compound; case; functional; remark; result
gas-phase ligand-exchange reaction MoO2I2 + BCl3 → MoO2ClI + BCl2I; -; CCSD(T)//ωB97X-D3(BJ); "not checked against measurements; a lower saddle may exist; its basis overbinds saddles with such heavy atoms, so the barrier is probably too low"; TS enthalpy at 298 K relative to separated reactants (singlet pathway, step 2 of 2) 57.3 kJ mol⁻¹
insertion reaction SiH3N(CH3)2 + GeH2 → CH3N(CH3)SiH2GeH3 in the gas phase; -; PBE0-D3(BJ)//ωB97X-D3(BJ); "the same calculation in ωB97M-V missed its lab check on activation energies; part of the path wasn't followed, so the barrier may be higher"; activation enthalpy ΔH‡ at 298 K relative to separated reactants (singlet pathway) -74.7 kJ mol⁻¹
gas-phase metathesis reaction Rh(C5HF6O2)(CO)2 + AlCl3 ⟶ RhCl(CO)2 + Al(C5HF6O2)Cl2; hfac: hexafluoroacetylacetonate; r2SCAN-D4//ωB97X-D3(BJ); not checked against measurements; TS enthalpy at 298 K relative to separated reactants (singlet pathway, step 1 of 2) -72.7 kJ mol⁻¹
the gas-phase protolysis Ta(NH2)Br4 + NH3 → Ta(NH2)2Br3 + HBr; -; ωB97M-V//ωB97X-D3(BJ); this method missed its lab check on activation energies; TS enthalpy at 298 K relative to separated reactants (singlet pathway, step 2 of 2) 28.4 kJ mol⁻¹
gas-phase ligand-exchange reaction MoOF4 + TiCl4 → MoOClF3 + TiCl3F; -; PBE0-D3(BJ)//ωB97X-D3(BJ); "not checked against measurements; part of the path wasn't followed, so the barrier may be higher"; activation enthalpy ΔH‡ at 298 K relative to separated reactants (singlet pathway) 23.7 kJ mol⁻¹
the gas-phase protolysis SiH(N(CH3)2)3 + HI → SiHI(N(CH3)2)2 + HN(CH3)2; -; PW6B95-D3(BJ)//ωB97X-D3(BJ); the same calculation in ωB97M-V missed its lab check on activation energies; TS enthalpy at 298 K relative to separated reactants (singlet pathway, step 2 of 2) -22.9 kJ mol⁻¹
addition reaction CrO2Cl2 + NH3 → Cr(NH2O)(OH)Cl2 in the gas phase; -; ωB97M-V//ωB97X-D3(BJ); "not checked against measurements; part of the path wasn't followed, so the barrier may be higher"; enthalpy of the activated complex at 298 K relative to the separated-reactant asymptote (triplet route, elementary step 2 of 2) -7.9 kJ mol⁻¹
the gas-phase ligand exchange Ni(Me-amd)2 + SiH2Cl2 → Ni(Me-amd)Cl + SiH2ClN(C(CH3)(NCH3))(CH3); Me-amd: N,N'-dimethylacetamidinate; PW6B95-D3(BJ)//ωB97X-D3(BJ); not checked against measurements; enthalpy of the activated complex at 298 K relative to the separated-reactant asymptote (triplet route, elementary step 2 of 2) -12.0 kJ mol⁻¹